First-principles data

Crystal & Case & Method & Remark & ΔE$_{seg}$ for the lowest-energy segregation site, bulk W interstitial reference (negative = attractive) [eV] \\
\hline
N solute atom in the [001]-tilt Σ5 (210) symmetric grain boundary of bcc W & area per solute atom of 0.90 nm² & r2SCAN & this method missed its lab check & -2.95 \\
O segregated to the coincidence interface between W(001) and TiN(001) & one solute atom per 0.80 nm², with TiN strained -0.2% and -0.2% to fit a 8:9 surface-cell match at 45° rotation & PBEsol & not checked against measurements; an idealized interface, with no sites tried inside the TiN & -3.72 \\